Computed values

When an In atom (bonded to 6 O; 3.40 Å from the defect) at an O vacancy holding one H (charge +1; as H on metal; the missing O was bonded to 2 In and 2 Ga; nearest metals Ga at 1.9 Å, In at 2.3 Å, Ga at 2.4 Å, In at 2.5 Å and Ga at 3.4 Å) in amorphous In-Ga oxide (In:Ga = 3:1) is calculated with HSE06 on r2SCAN geometries (remark: such values missed their lab check, which had only other elements; a learned potential made the glass; the structure isn't a minimum in HSE06; includes a lasting rearrangement of the glass), the ¹¹⁵In NQCC (C_Q) is 83 MHz.